optB88-vdW//rev-vdW-DF2 predicts that the decomposition of Si3H8* to SiH3SiH2* + SiH3* on the Si-terminated (10-11) facet of hexagonal-phase MoSi2 (remark: the same calculation in rev-vdW-DF2 missed its lab check; a lower path, on which other bonds change too, may exist; further bonds break past the saddle) has an E_TS − E_IS, with the adsorbed reactant as initial state of 1.19 eV and a saddle-point energy with respect to the gaseous reactant of 0.57 eV.

RPBE//rev-vdW-DF2 gives the reaction Cu(hfac)(vtms)* → Cu(CF3C(O)CC(CF3)O)(vtms)* + H* on Al-terminated θ-CuAl2(001) (hfac: hexafluoroacetylacetonate, vtms: vinyltrimethylsilane, SiC5H12) (remark: it probably has a faster way to split) an E_TS − E_IS, with the adsorbed reactant as initial state of 2.16 eV and a saddle-point energy with respect to the gaseous reactant of 0.92 eV.

optB88-vdW//rev-vdW-DF2 predicts that the loss of one F atom from adsorbed CH3F to the Mo(111) surface, leaving CH3* and F* (remark: the same calculation in rev-vdW-DF2 missed its lab check) has an E_TS − E_IS, with the adsorbed reactant as initial state of 0.66 eV and a saddle-point energy with respect to the gaseous reactant of 0.21 eV.

optB88-vdW//rev-vdW-DF2 predicts that the elementary step CHC* + * → C2* + H* on Al3Ta(110) with Al termination (remark: the same calculation in rev-vdW-DF2 missed its lab check) has an E_TS − E_IS, with the adsorbed reactant as initial state of 0.93 eV.

optB88-vdW//rev-vdW-DF2 gives the reaction SiFN(CH3)2* → SiN(CH3)2* + F* on Si-terminated PtSi(011) (axes b < a < c) (remark: the same calculation in rev-vdW-DF2 missed its lab check) an E_TS − E_IS, with the adsorbed reactant as initial state of 0.81 eV.

optB88-vdW//rev-vdW-DF2 predicts that the reaction (CH3)2NNH2* → N(CH3)2* + NH2* on Ru(0001) precovered with 1.9 (EtCp) per nm² (1.59 nm² of surface per periodic cell) (remark: the same calculation in rev-vdW-DF2 missed its lab check on clean surfaces' barriers) has an E_TS − E_IS, with the adsorbed reactant as initial state of 0.21 eV.

rev-vdW-DF2 predicts that the elementary step CH2CH* + * → C2H2* + H* on NiSi2(111) with Si termination (remark: this method missed its lab check) has an E_TS − E_IS, with the adsorbed reactant as initial state of 1.38 eV.

r2SCAN+rVV10//rev-vdW-DF2 predicts that the reaction CHCNH* → CNH* + CH* on Rh(111) (remark: the same calculation in rev-vdW-DF2 missed its lab check; the slab's lower magnetic state isn't used) has an E_TS − E_IS, with the adsorbed reactant as initial state of 0.71 eV.

r2SCAN+rVV10//rev-vdW-DF2 gives the CHCHCHCHC* ⟶ CHCHCHCH* + C* dissociation on the Si-terminated (111) facet of TiSi2 (C54 phase) (remark: the same calculation in rev-vdW-DF2 missed its lab check; the surface itself rearranges) an E_TS − E_IS, with the adsorbed reactant as initial state of 1.01 eV.

optB88-vdW//rev-vdW-DF2 gives bond scission in adsorbed SiF2I yielding SiFI* + F* on the Ni/Si termination of NiSi(010) (Miller indices for b < a < c) (remark: the same calculation in rev-vdW-DF2 missed its lab check) an E_TS − E_IS, with the adsorbed reactant as initial state of 0.46 eV.

r2SCAN+rVV10//rev-vdW-DF2 gives the reaction Al(C2H5)(Cp)* → Al(Cp)* + C2H5* on Al-terminated γ-TiAl(110) (remark: the same calculation in rev-vdW-DF2 missed its lab check; the saddle has no imaginary mode on a rigid slab; the slab's lower magnetic state isn't used) an E_TS − E_IS, with the adsorbed reactant as initial state of 0.04 eV.

r2SCAN+rVV10//rev-vdW-DF2 gives the reaction Cu(iPr-amd)* → Cu(CH3CH(CH3)NC(CH3)NC(CH3)CH3)* + H* on Cu(111) (iPr-amd: N,N'-diisopropylacetamidinate) (remark: the same calculation in rev-vdW-DF2 missed its lab check) an E_TS − E_IS, with the adsorbed reactant as initial state of 0.82 eV and a saddle-point energy with respect to the gaseous reactant of -2.75 eV.

RPBE//rev-vdW-DF2 predicts that the loss of one H atom from adsorbed HN(CH3)2 to the N/Ti-terminated TiN(100) surface, leaving N(CH3)2* and H* has an E_TS − E_IS, with the adsorbed reactant as initial state of 1.15 eV and a saddle-point energy with respect to the gaseous reactant of 0.96 eV.

RPBE//rev-vdW-DF2 gives the reaction chain-C6* → CCCCC* + C* on Si-terminated NbSi2(10-12) (chain-C6: a chain of bare carbon atoms) (remark: the surface itself rearranges) an E_TS − E_IS, with the adsorbed reactant as initial state of 1.95 eV.

optB88-vdW//rev-vdW-DF2 predicts that the loss of one O atom from adsorbed HCHO to the Co(0001) surface, leaving CH2* and O* (remark: the same calculation in rev-vdW-DF2 missed its lab check) has an E_TS − E_IS, with the adsorbed reactant as initial state of 0.66 eV and a saddle-point energy with respect to the gaseous reactant of -0.37 eV.

rev-vdW-DF2 predicts that the reaction NH* → H* + N* on N-terminated ε-TaN(10-11) (remark: this method missed its lab check) has an E_TS − E_IS, with the adsorbed reactant as initial state of 1.58 eV.